Calculated properties

rhombohedral ordered Ba0.5Sr0.5HfO3 in R3 by DFT-r2SCAN => frequency of the lowest Γ-point optical mode (negative values denote imaginary frequencies) 103.4 cm-1, mean electronic dielectric constant ε_∞ 3.733, long-wavelength refractive index n_∞ averaged over polarisation directions 1.932, birefringence Δn (n_e − n_o) -0.078
B2PAs in P-4m2 by DFT-r2SCAN => frequency of the lowest Γ-point optical mode (negative values denote imaginary frequencies) 260.6 cm-1
ZnGa2SiAs4 in I-42m by HISS => frequency of the lowest Γ-point optical mode (negative values denote imaginary frequencies) 88.66 cm-1
tetragonal AgZnNO4 in I-4 by DFT-PBEsol => frequency of the lowest Γ-point optical mode (negative values denote imaginary frequencies) 50.08 cm-1